DFT results

AlN3Ti4 MAX phase, +2% biaxial strain in (0001), no Poisson relaxation; GFN1-xTB (tight binding); lowest optical phonon at the zone centre (negative if imaginary): 54.38 cm⁻¹